RPBE predicts that Cl diffusion along the Σ13 (320)[001] symmetric tilt grain boundary in fcc Cu (remark: the same calculation in r2SCAN missed its lab check) has a migration energy of the Cl–vacancy pair on Cu sites along [001] of 0.98 eV and a migration energy of the Cl–vacancy pair on Cu sites along [2-30] of 1.32 eV.